Calculated properties

Calculations on the reaction HfCl2Br2(g) + e⁻ → HfClBr2(g) + Cl⁻(g) with B2GP-PLYP-D3(BJ)//ωB97X-D3(BJ) (remark: not checked against measurements) yield a minimum energy thermochemically required for the reaction at 0 K of 1.75 eV.
Calculations on CH3CCH adspecies on the Si termination of tetragonal MoSi2(112) with optB88-vdW//rev-vdW-DF2 (remark: the same calculation in rev-vdW-DF2 missed its lab check on binding energies) yield a ΔG_ads (harmonic approximation, 200 °C, 10 Pa) of -0.74 eV, a ΔG_ads (harmonic approximation, 300 °C, 10 Pa) of -0.46 eV and a ΔG_ads (harmonic approximation, 400 °C, 10 Pa) of -0.18 eV.
Calculations on I_As in AlAs with r2SCAN with HSE06 band edges (remark: a charge may not be stable) yield a transition level ε(2+/+) measured from the VBM of 1.64 eV, a transition level ε(2+/+) measured down from the CBM of 0.45 eV, a transition level ε(+/0) measured from the VBM of 1.82 eV and a transition level ε(+/0) measured down from the CBM of 0.27 eV.
With PBEsol, we obtain for layered hexagonal GaN co-doped with 25 cat% Ca and 25 cat% Si, held flat (zero external stress, random alloy modelled by one Ga24Ca12Si12N48 SQS) (remark: not checked against measurements) a total energy relative to the wurtzite structure of 327.9 meV per formula unit.